Crystal & Space group & System & Theory & Remark & Result \\
\hline
tetragonal VAl$_3$ (vanadium trialuminide) & I4/mmm & (1 0 1)-oriented surface, D022 structure, 17.0 Å slab, relaxed in the 1×1 cell, cut between atomic planes 0.85 Å apart, with Al outermost on both sides, on one of the slab's two faces, for the V atom 0.98 Å below the outermost atom & DFT (r2SCAN) & r2SCAN probably overstates the clean faces' magnetism & outward relaxation relative to the bulk-terminated position 0.00 Å; displacement parallel to the surface from the ideal bulk site 0.03 Å; partial charge from Bader analysis 0.18 e; nearest V–Al separation 2.63 Å; local magnetic moment 1.89 μ_B \\
MoSi2 & - & step along [1-10] on the (110) surface, C11b structure, unreconstructed, one layer high, from the vicinal (3 3 -2) surface with terraces 11.7 Å wide, third lowest-energy edge termination in PBEsol at midway chemical potentials, whose least coordinated atom is Mo with 5 neighbours, with 1 fewer Si atom per period than the crystal and its terraces would have, mean over the Si atoms with 8 neighbours within 3.13 Å & DFT (PBEsol) & - & outward relaxation perpendicular to the vicinal surface relative to the bulk-terminated position -0.03 Å; mean bond-length relaxation (d − d$_{bulk}$)/d$_{bulk}$ -0.1 % \\
hexagonal TaN (tantalum(III) nitride) & P$\bar{6}$m2 & (01$\bar{1}$2)-oriented surface, WC-type structure, 16.3 Å slab, relaxed in the 1×1 cell, cut between atomic planes 0.42 Å apart, with N outermost on one side and Ta on the other, on the side cut with Ta outermost, for the Ta atom 2.41 Å below the outermost atom & DFT (r2SCAN) & r2SCAN probably overstates the clean faces' magnetism & outward relaxation relative to the bulk-terminated position 0.00 Å; displacement parallel to the surface from the ideal bulk site 0.01 Å; partial charge from Bader analysis 1.67 e; nearest Ta–N separation 2.174 Å; local magnetic moment 0.02 μ_B \\
hexagonal ZrB$_2$ (zirconium boride) & P6/mmm & (10$\bar{1}$0)-oriented surface, AlB2-type structure, 16.5 Å slab, relaxed in the 1×1 cell, cut between atomic planes 0.91 Å apart, with B outermost on one side and Zr on the other, on the side cut with B outermost, for the outermost B atom & DFT (r2SCAN) & r2SCAN probably overstates the clean faces' magnetism & outward relaxation relative to the bulk-terminated position -0.31 Å; displacement parallel to the surface from the ideal bulk site 0.00 Å; partial charge from Bader analysis -0.72 e; nearest-neighbour B-B distance 1.668 Å \\
rhombohedral LiNbO$_3$ (lithium metaniobate) & R3c & (10$\bar{1}$1)-oriented surface, LiNbO3-type structure, 16.9 Å slab, relaxed in the 1×1 cell, a corrugated cut whose sides interlock by 0.60 Å, with O outermost on both sides, on one of the slab's two faces, for the Nb atom 1.53 Å below the outermost atom & DFT (r2SCAN) & may depend on the slab's thickness; the slab may have begun to change phase, so it may depend on the thickness & outward relaxation relative to the bulk-terminated position -0.21 Å; displacement parallel to the surface from the ideal bulk site 0.25 Å; partial charge from Bader analysis 2.63 e; nearest Nb–O separation 1.71 Å \\
orthorhombic TiSi (titanium monosilicide) & Pnma & (0 0 1)-oriented surface, FeB-type structure, axes b < c < a, 20.0 Å slab, relaxed in the 1×1 cell, cut between atomic planes 1.28 Å apart, with Ti outermost on both sides, for the outermost Si atom & DFT (r2SCAN) & - & outward relaxation relative to the bulk-terminated position 0.02 Å; displacement parallel to the surface from the ideal bulk site 0.10 Å; partial charge from Bader analysis -1.33 e; nearest Si–Ti separation 2.479 Å \\
orthorhombic HfSi$_2$ (hafnium disilicide) & Cmcm & (1 1 0)-oriented surface, C49 structure, axes c < a < b, 17.7 Å slab, relaxed in the 1×1 cell, cut between atomic planes 0.70 Å apart, with Si outermost on both sides, on one of the slab's two faces, for the Si atom 1.61 Å below the outermost atom & DFT (r2SCAN) & r2SCAN probably overstates the clean faces' magnetism; may depend on the slab's thickness; the slab may have begun to change phase, so it may depend on the thickness & outward relaxation relative to the bulk-terminated position 0.08 Å; displacement parallel to the surface from the ideal bulk site 0.01 Å; partial charge from Bader analysis -0.60 e; nearest-neighbour Si-Si distance 2.464 Å; local magnetic moment 0.00 μ_B \\
orthorhombic Rh$_2$Si(0 0 1) & Pnma & Co2Si-type structure, axes b < a < c, 22.1 Å slab, relaxed in the 1×1 cell, cut between atomic planes 0.80 Å apart, with Rh outermost on both sides, for the Si atom 0.57 Å below the outermost atom & DFT (r2SCAN) & r2SCAN probably overstates the clean faces' magnetism & outward relaxation relative to the bulk-terminated position -0.08 Å; displacement parallel to the surface from the ideal bulk site 0.02 Å; partial charge from Bader analysis 0.99 e; nearest Si–Rh separation 2.375 Å \\
orthorhombic TiSi$_2$ (titanium disilicide) & Cmcm & (1 1 0)-oriented surface, C49 structure, axes a < c < b, 17.1 Å slab, relaxed in the 1×1 cell, cut between atomic planes 0.70 Å apart, with Ti outermost on both sides, for the Si atom 1.30 Å below the outermost atom & DFT (r2SCAN) & r2SCAN probably overstates the clean faces' magnetism & outward relaxation relative to the bulk-terminated position 0.02 Å; displacement parallel to the surface from the ideal bulk site 0.14 Å; partial charge from Bader analysis -0.90 e; nearest-neighbour Si-Si distance 2.366 Å \\
tetragonal ZrO$_2$ (zirconium(IV) oxide) & P4$_2$/nmc & (0 0 1)-oriented surface, tetragonal structure, 15.7 Å slab, relaxed in the 1×1 cell, cut between atomic planes 0.56 Å apart, with O outermost on both sides, for the O atom 1.87 Å below the outermost atom & DFT (r2SCAN) & - & outward relaxation relative to the bulk-terminated position 0.16 Å; displacement parallel to the surface from the ideal bulk site 0.00 Å; partial charge from Bader analysis -1.34 e; nearest O–Zr separation 2.026 Å \\
rhombohedral Ga$_2$O$_3$ (gallium sesquioxide) & R$\bar{3}$c & (0001)-oriented surface, corundum-type structure, 17.9 Å slab, relaxed in the 1×1 cell, cut between atomic planes 0.60 Å apart, with Ga outermost on both sides, for the O atom 2.34 Å below the outermost atom & DFT (r2SCAN) & - & outward relaxation relative to the bulk-terminated position 0.02 Å; displacement parallel to the surface from the ideal bulk site 0.03 Å; partial charge from Bader analysis -1.34 e; nearest O–Ga separation 1.937 Å \\
ZnS & P63mc & (10-10) surface, wurtzite structure, 19.8 Å slab, relaxed in the 1×1 cell, cut between atomic planes 2.20 Å apart, with Zn and S outermost on both sides, for the S atom 1.24 Å below the outermost atom & DFT (r2SCAN) & - & outward relaxation relative to the bulk-terminated position -0.01 Å; displacement parallel to the surface from the ideal bulk site 0.01 Å; partial charge from Bader analysis -0.93 e; nearest S–Zn separation 2.286 Å \\
tetragonal TiO$_2$ (titanium(IV) oxide) & I4$_1$/amd & (0 0 1)-oriented surface, anatase structure, 19.2 Å slab, relaxed in the 1×1 cell, cut between atomic planes 1.58 Å apart, with O outermost on both sides, for the O atom 0.93 Å below the outermost atom & DFT (r2SCAN) & - & outward relaxation relative to the bulk-terminated position -0.02 Å; displacement parallel to the surface from the ideal bulk site 0.18 Å; partial charge from Bader analysis -1.19 e; nearest O–Ti separation 1.938 Å \\
cubic NiSi$_2$ (nickel disilicide) & Fm$\bar{3}$m & (1 0 0)-oriented surface, fluorite-type structure, 16.2 Å slab, relaxed in the 1×1 cell, cut between atomic planes 1.35 Å apart, with Si outermost on one side and Ni on the other, on the side cut with Ni outermost, for the outermost Ni atom & DFT (r2SCAN) & - & outward relaxation relative to the bulk-terminated position -0.20 Å; displacement parallel to the surface from the ideal bulk site 0.00 Å; partial charge from Bader analysis -0.77 e; nearest Ni–Si separation 2.207 Å \\
tetragonal SnO$_2$ (tin(IV) oxide) & P4$_2$/mnm & (1 1 0)-oriented surface, rutile-type structure, 16.8 Å slab, relaxed in the 1×1 cell, cut between atomic planes 0.75 Å apart, with O outermost on both sides, for the outermost O atom & DFT (r2SCAN) & - & outward relaxation relative to the bulk-terminated position 0.04 Å; displacement parallel to the surface from the ideal bulk site 0.00 Å; partial charge from Bader analysis -1.20 e; nearest O–Sn separation 1.981 Å \\
cubic W (wolfram) & Im$\bar{3}$m & step running along the [010] direction on the (100) facet, unreconstructed, one layer high, from the vicinal (701) surface with terraces 11.1 Å wide, for the W atom with 8 neighbours within 3.28 Å & DFT (PBEsol) & - & outward relaxation perpendicular to the vicinal surface relative to the bulk-terminated position -0.20 Å; mean bond-length relaxation (d − d$_{bulk}$)/d$_{bulk}$ -3.2 %; occupied d-band center relative to the Fermi level -2.18 eV \\